Crystal; Space group; Case; Functional; Remark; d_min(P–O), q = +1 [Å]; P dopant offset from the lattice site at q = +1 [Å]; d_min(P–Si), q = 0 [Å]; P dopant offset from the lattice site at q = 0 [Å]; d_min(P–Si), q = -1 [Å]; P dopant offset from the lattice site at q = -1 [Å]
quartz (SiO2); P3221; P-for-O substitution; HSE; this charge state isn't settled; 1.84; 1.11; 2.15; 0.75; 2.08; 0.78